Simulation summary

We ran harmonic transition-state theory on RPBE//rev-vdW-DF2 on the O-transfer step from adsorbed CHC(O)O to the Ir(100) surface, CHC(O)O* → CHCO* + O* (remark: no saddle was found on the path) and found that its log10 of the forward rate constant in s⁻¹ (200 °C) is 8.7, its log10 of the forward rate constant in s⁻¹ (300 °C) is 9.8, its log10 of the forward rate constant in s⁻¹ (400 °C) is 10.6 and its log10 of the backward rate constant in s⁻¹ (300 °C, per site at unit coverages) is 9.7.
We ran harmonic transition-state theory on RPBE//rev-vdW-DF2 on the Rh(CH2CHCH2)(CO)2* → Rh(CH2CCH2)(CO)2* + H* step on RhSi(011) with Si termination, MnP prototype, axes b < a < c, and 7.6 Cl per nm² preadsorbed (cell cross-section 1.58 nm^2) (remark: the layer rearranges into a higher form than its reference, and a lower one may exist; the barrier may be too low, as DFT didn't follow the whole path; may be too fast, as any rise to the separated fragments isn't counted; the reactant is unbound in this method, so this means little) and found that its log10 of the forward rate constant in s⁻¹ (200 °C) is 8.4, its log10 of the forward rate constant in s⁻¹ (300 °C) is 9.5 and its log10 of the forward rate constant in s⁻¹ (400 °C) is 10.2.
We ran harmonic transition-state theory on rev-vdW-DF2 on dissociation of adsorbed CH3NC(CH3)NCH2 into CH3NC(CH3)NCH* and H* on Al-terminated NiAl(100) (remark: this method missed its lab check on barriers) and found that its log10 of the forward rate constant in s⁻¹ (200 °C) is 3.2, its log10 of the forward rate constant in s⁻¹ (300 °C) is 4.8, its log10 of the forward rate constant in s⁻¹ (400 °C) is 6.0, its log10 of the backward rate constant in s⁻¹ (300 °C, per site at unit coverages) is 6.7 and its log10 of the reaction probability per collision from the gas (300 °C) is 0.0.
When the reaction RhO(Cp)* → Rh(Cp)* + O* on Rh(100) is calculated with harmonic transition-state theory on optB88-vdW//rev-vdW-DF2 (remark: the same calculation in rev-vdW-DF2 missed its lab check on barriers; a bond is so stretched that an adsorbate may be little more than its pieces; the barrier may be far too high, as the path may not begin at the reactant's lowest pose), the log10 of the forward rate constant in s⁻¹ (200 °C) is 5.3, the log10 of the forward rate constant in s⁻¹ (300 °C) is 6.6 and the log10 of the forward rate constant in s⁻¹ (400 °C) is 7.5.
We ran harmonic transition-state theory on r2SCAN+rVV10//rev-vdW-DF2 on the reaction Ti(N(CH3)2)3(Cp)* → Ti(CH3NCH2)(N(CH3)2)2(Cp)* + H* on Si-terminated C49-TiSi2(021) (axes a < c < b) (remark: the same calculation in rev-vdW-DF2 missed its lab check on barriers) and found that its log10 of the forward rate constant in s⁻¹ (200 °C) is 6.3, its log10 of the forward rate constant in s⁻¹ (300 °C) is 7.8, its log10 of the forward rate constant in s⁻¹ (400 °C) is 8.8, its log10 of the backward rate constant in s⁻¹ (300 °C, per site at unit coverages) is 3.8 and its log10 of the reaction probability per collision from the gas (300 °C) is -1.5.
When the loss of one H atom from adsorbed BH3 to the Ru(0001) surface, leaving BH2* and H*, at a chlorine precoverage of 6.9 atoms per nm² (cell cross-section 1.02 nm^2) is calculated with harmonic transition-state theory on r2SCAN+rVV10//rev-vdW-DF2 (remark: the same calculation in rev-vdW-DF2 missed its lab check on clean surfaces' barriers; the saddle has no imaginary mode on a rigid slab; the saddle is mainly another motion than the bond's breaking), the log10 of the forward rate constant in s⁻¹ (200 °C) is 11.7, the log10 of the forward rate constant in s⁻¹ (300 °C) is 11.9, the log10 of the forward rate constant in s⁻¹ (400 °C) is 12.1 and the log10 of the backward rate constant in s⁻¹ (300 °C, per site at unit coverages) is 7.9.
We ran harmonic transition-state theory on rev-vdW-DF2 on CHCNH2* → CHCNH* + H* on Al/Cu-terminated η2-CuAl(001) (axes b < c < a) (remark: this method missed its lab check on barriers) and found that its log10 of the forward rate constant in s⁻¹ (200 °C) is -0.2, its log10 of the forward rate constant in s⁻¹ (300 °C) is 2.1, its log10 of the forward rate constant in s⁻¹ (400 °C) is 3.7, its log10 of the backward rate constant in s⁻¹ (300 °C, per site at unit coverages) is 1.3 and its log10 of the reaction probability per collision from the gas (300 °C) is 0.0.
We ran harmonic transition-state theory on r2SCAN+rVV10//rev-vdW-DF2 on loss of cyclopentadienyl from Al(CH3CH(CH2)CH3)2(Cp)* to give Al(CH3CH(CH2)CH3)2* and (Cp)* on the Al termination of RuAl(100) (remark: the same calculation in rev-vdW-DF2 missed its lab check on barriers; an adsorbate's ring lies on the surface, and has nearly left its metal; no saddle, and the path may rise further) and found that its log10 of the forward rate constant in s⁻¹ (200 °C) is 10.5, its log10 of the forward rate constant in s⁻¹ (300 °C) is 10.8 and its log10 of the forward rate constant in s⁻¹ (400 °C) is 11.0.
When the reaction AlI3* + NiCl2* → AlClI3* + NiCl* on Al-terminated Ni2Al3(10-11) is calculated with harmonic transition-state theory on rev-vdW-DF2 (remark: this method missed its lab check on barriers; further bonds break past the saddle), the log10 of the forward rate constant in s⁻¹ (200 °C, per site at unit coverages) is 1.2, the log10 of the forward rate constant in s⁻¹ (300 °C, per site at unit coverages) is 3.2 and the log10 of the forward rate constant in s⁻¹ (400 °C, per site at unit coverages) is 4.6.
When NiCl2* scission to NiCl* + Cl* on Si-terminated NiSi2 (111) precovered by 8.7 Cl nm⁻² (cell cross-section 1.15 nm^2) is calculated with harmonic transition-state theory on r2SCAN+rVV10//rev-vdW-DF2 (remark: the same calculation in rev-vdW-DF2 missed its lab check on clean surfaces' barriers; the surface itself rearranges; the saddle has no imaginary mode on a rigid slab), the log10 of the forward rate constant in s⁻¹ (200 °C) is 6.6, the log10 of the forward rate constant in s⁻¹ (300 °C) is 7.8 and the log10 of the forward rate constant in s⁻¹ (400 °C) is 8.6.
We ran harmonic transition-state theory on r2SCAN+rVV10//rev-vdW-DF2 on the reaction AlHCl2* → AlCl2* + H* on Al/Cu-terminated θ-CuAl2(101) (remark: the same calculation in rev-vdW-DF2 missed its lab check on barriers) and found that its log10 of the forward rate constant in s⁻¹ (200 °C) is 13.0, its log10 of the forward rate constant in s⁻¹ (300 °C) is 13.1, its log10 of the forward rate constant in s⁻¹ (400 °C) is 13.1, its log10 of the backward rate constant in s⁻¹ (300 °C, per site at unit coverages) is 9.9 and its log10 of the reaction probability per collision from the gas (300 °C) is 0.0.
When SiH3Cl* → SiH2Cl* + H* on Br-precovered, Si-terminated tetragonal MoSi2(112) (6.5 Br/nm²) (cell cross-section 1.24 nm^2) is calculated with harmonic transition-state theory on rev-vdW-DF2 (remark: this method missed its lab check on clean surfaces' barriers; the surface itself rearranges; the layer has a lower arrangement that the search missed; the barrier may be too high, as the path starts above the reactants' lowest state; the layer rearranges into a higher form than its reference, and a lower one may exist), the log10 of the forward rate constant in s⁻¹ (200 °C) is 1.5, the log10 of the forward rate constant in s⁻¹ (300 °C) is 3.3 and the log10 of the forward rate constant in s⁻¹ (400 °C) is 4.5.